Computed values

crystal; system; functional; remark; C 1s binding energy (referenced to the vacuum level of the adsorbate-free surface, calibrated to one measured line) [eV]
α-cristobalite SiO2(101) with 4.9 single silanols per nm²; "C atom (in C12H14Hf; bonded to 3 C and Hf; one of 2 alike) of the adsorbed product of the step O-Hf(MeCp)2(OMe)* + H → O-Hf(MeCp)2* + MeOH (earlier: Hf(MeCp)2Me(OMe) binds at O-H and loses Me as CH4), coverage 0.61 per nm²"; PBEsol ΔSCF on r2SCAN+rVV10 geometries; "its lab check passed, but had no case like this; the product may have lower forms"; 290.11